DFT results

Q: What does PBEsol+SOC give for the Br1 O1 Sm1(100) surface in P4/nmm, No. 129 (t_film = 3.9 Å)?
A: The average DOS within approximately ±0.2 eV of the Fermi level is 2.369 states/eV per atom, the maximum site-projected spin moment is 5.013 Bohr magnetons and the maximum on-site orbital magnetic moment (absolute value) is 1.851 Bohr magnetons.

Task: estimate the r2SCAN+SOC result for a neutral scandium-site vacancy (4-fold site) in Sc2 Y1 Zn1 in P4mm, No. 99 (supercell size: 32 atoms).
Answer: average DOS within approximately ±0.4 eV of the Fermi level 1.274 states/eV per atom